Simulation summary

Within DFT-HSE06, Mn4Tb2Ba2O11 (Ibam) (remark: 4f levels left out) is found to have a calculated band gap of 2.93 eV.
ZnIr2Mo (P4/mmm) was studied in DFT-r2SCAN, where its quadrupole coupling size (Zn) equals 2.11 MHz and its highest NQR line (Zn) equals 0.634 MHz.
Within r2SCAN+rVV10, NpGaIn2Cl6 (R3) is found to have a site moments (Np) of 3.67 μB.
Ti2AuGa (Cmmm) was studied in DFT-r2SCAN, where its electrons per atom (filled shells, Ti 3d) equals 2.9, its band centre from the Fermi level (filled shells, Ti 3d) equals -1.75 eV, its electrons per atom (filled shells, Au 5d) equals 9.5, its band centre from the Fermi level (filled shells, Au 5d) equals -5.43 eV, its electrons per atom (filled shells, Ga 4s) equals 1.2 and its band centre from the Fermi level (filled shells, Ga 4s) equals -6.88 eV.
Within r2SCAN+rVV10, C26H42Cl4N4O (P1) is found to have an energy above hull of 144 meV/atom, a cohesive energy of 4.45 eV/atom and a density of 1.39 g/cm³.
Within r2SCAN+rVV10, C14H22Cl4N2NiO10 (P-1) is found to have a nearest neighbours (H–O) of 0.97 Å, a nearest neighbours (H–C) of 1.09 Å, a nearest neighbours (C–O) of 1.24 Å, a nearest neighbours (N–C) of 1.32 Å, a nearest neighbours (C–C) of 1.39 Å and a nearest neighbours (C–Cl) of 1.72 Å.
SnAu3Ba (I4mm) was studied in DFT-r2SCAN, where its electrons per atom (filled shells, Ba 5p) equals 6.0, its band centre from the Fermi level (filled shells, Ba 5p) equals -13.79 eV, its electrons per atom (filled shells, Au 5d) equals 9.8, its band centre from the Fermi level (filled shells, Au 5d) equals -4.42 eV, its electrons per atom (filled shells, Sn 5s) equals 1.6 and its band centre from the Fermi level (filled shells, Sn 5s) equals -7.56 eV.
Au8Pt4Sr (I4/mmm) was studied in DFT-r2SCAN, where its formation energy equals -0.24 eV/atom.